ligand redistribution WCl6(g) + Al(C2H5)3(g) → W(C2H5)Cl5(g) + Al(C2H5)2Cl(g)
functional: ωB97M-V//ωB97X-D3(BJ)
Eckart tunneling factor at the highest transition state (100 °C): 1
Eckart tunneling factor at the highest transition state (200 °C): 1
Eckart tunneling factor at the highest transition state (300 °C): 1
Eckart tunneling factor at the highest transition state (400 °C): 1

the gas-phase oxidative addition Ru(PhEt) + CH3OH → RuH(CH3O)(PhEt), PhEt: ethylbenzene
functional: ωB97M-V//ωB97X-D3(BJ) (ωB97X-V for some structures)
Eckart tunneling factor at the highest transition state (100 °C, singlet path): 1.1
Eckart tunneling factor at the highest transition state (200 °C, singlet path): 1
Eckart tunneling factor at the highest transition state (300 °C, singlet path): 1
Eckart tunneling factor at the highest transition state (400 °C, singlet path): 0.99